First-principles data

orthorhombic SrHf₂O₅ (No. 38), neutral O monovacancy (VO), O-rich chemical potentials by r2SCAN meta-GGA → formation energy 7.19 eV
tetragonal Mg₇Be₈Sn₁₆GeP₃₂ (No. 81) by r2SCANh → formation energy -0.28 eV/atom
monoclinic Y₆N₅ (No. 12) by r2SCAN+rVV10 → formation energy -1.84 eV/atom
tetragonal ZrTaSi₂AsSe (No. 129) by r2SCAN meta-GGA → bulk modulus 66 GPa
monoclinic Li₄MgO₃ (No. 15) by HSEsol → computed least direct gap 5.96 eV, density 2.33 g/cm³, energy above competing phases 70 meV/atom
Ac4Be3O9 (I213) by r2SCAN meta-GGA → bulk modulus 118 GPa
orthorhombic RhPt₅Cu₂Al₂ (No. 38) by r2SCAN meta-GGA → shear modulus 69 GPa, Young's modulus 189 GPa
monoclinic LaGd₅Al₆O₁₈ (No. 11) by r2SCAN meta-GGA → shear modulus 122 GPa, Young's modulus 305 GPa